Simulation summary

Crystal	Symmetry	Functional	Result
CsMoF₃	I4/mcm	r2SCAN+U	density 4.79 g/cm³; energy above competing phases 195 meV/atom
Th₂H₂Se	P3̄m1	r2SCAN	density 9.62 g/cm³; cohesive energy 4.80 eV/atom; states at Fermi level 0.475 per eV per atom
Gd₄Cd₂As₅	P3̄m1	r2SCAN	density 7.52 g/cm³; energy above competing phases 52 meV/atom; cohesive energy 4.22 eV/atom; states at Fermi level 0.23 per eV per atom
KMgAs	P4/nmm	r2SCAN	density 2.86 g/cm³; energy above competing phases -123 meV/atom; cohesive energy 2.66 eV/atom
NaCaP	F4̄3m	r2SCAN+rVV10	density 2.04 g/cm³; energy above competing phases -42 meV/atom; cohesive energy 3.29 eV/atom
Ni7O8	Fm-3m	r2SCAN+U	density 6.27 g/cm³; energy above competing phases -15 meV/atom
Mn₂Ga	P4/nmm	r2SCAN	density 6.47 g/cm³; cohesive energy 3.20 eV/atom; states at Fermi level 0.38 per eV per atom
Y₃ScO₆	R3̄	r2SCAN	density 4.80 g/cm³; energy above competing phases -5 meV/atom; cohesive energy 7.22 eV/atom
AuAt₂Cl	Cm	r2SCAN+rVV10	density 7.80 g/cm³; energy above competing phases 58 meV/atom
Mn₄Ni₇Cu₂Ge₃	R3m	r2SCAN	density 8.44 g/cm³; energy above competing phases 51 meV/atom; cohesive energy 4.27 eV/atom; states at Fermi level 0.64 per eV per atom
Zr₂TiI₆	P2₁/m	r2SCAN+rVV10	density 5.63 g/cm³; energy above competing phases 17 meV/atom; cohesive energy 3.83 eV/atom
BaCu₂Sb₂	I4/mmm	r2SCAN	density 7.10 g/cm³; energy above competing phases 6 meV/atom; cohesive energy 3.52 eV/atom; states at Fermi level 0.23 per eV per atom